Simulation summary

IrPS (P2_13), +3.6% axial strain along [001] at fixed cross-section by HSE06 (remark: without LO-TO splitting) -> top zone-centre optical mode 476 cm^-1
ScInN2 (R-3m) by PBEsol -> electron effective mass 0.41 m_0
MgZn4O5 (I4/mmm), biaxially strained by -0.75% in the (100) plane by PBEsol -> volume 9.6 A^3/atom
LuSnSbO6 (P312) by r2SCAN -> formation energy per atom -2.33 eV/atom